Calculated properties

formula, case, method, remark, result
dissociation step *Si(CH3)3 → *Si(CH3)2 + *CH3 on the (110) facet of Mo, -, r2SCAN+rVV10//rev-vdW-DF2, the same calculation in rev-vdW-DF2 missed its lab check, reaction barrier measured from the adsorbed reactant 0.50 eV
CHOH(a) → HCO(a) + H(a) on the Rh(211) facet, -, RPBE//rev-vdW-DF2, -, reaction barrier measured from the adsorbed reactant 0.77 eV
the reaction Ru(tmm)(CO)3* → Ru(tmm)(CO)2* + CO* on Ru(0001) precovered with 7.5 NH per nm², "1.59 nm² cell, tmm: trimethylenemethane", r2SCAN+rVV10//rev-vdW-DF2, "the same calculation in rev-vdW-DF2 missed its lab check on clean surfaces' barriers; the barrier may be too high, as the path starts above the reactants' lowest state; an earlier saddle may be higher", "reaction barrier measured from the adsorbed reactant 0.61 eV; transition-state level on the energy profile, with the gas-phase reactant as zero -2.71 eV"
surface reaction CpH(ads) → Cp(ads) + H(ads) on CoSi(100) with Co/Si termination, -, RPBE//rev-vdW-DF2, -, "reaction barrier measured from the adsorbed reactant 0.62 eV; transition-state level on the energy profile, with the gas-phase reactant as zero 0.28 eV"
dissociation of adsorbed AlH2(acac) into adsorbed AlH2 and adsorbed acetylacetonate on the (111) surface of Ir, acac: acetylacetonate, optB88-vdW//rev-vdW-DF2, "the same calculation in rev-vdW-DF2 missed its lab check; a bond is so stretched that an adsorbate may be little more than its pieces; the path may rise further; the barrier may be far too high, as the path may not begin at the reactant's lowest pose; only an estimate, as no saddle converged", reaction barrier measured from the adsorbed reactant 3.56 eV
dissociation step *Ti(HI)(NH)I3 → *Ti(NH)I3 + *HI on the (100) facet of TiN terminated by both N and Ti, -, optB88-vdW//rev-vdW-DF2, "the same calculation in rev-vdW-DF2 missed its lab check; the barrier may be far too high, as the path may not begin at the reactant's lowest pose; only an estimate, as no saddle converged", reaction barrier measured from the adsorbed reactant 0.84 eV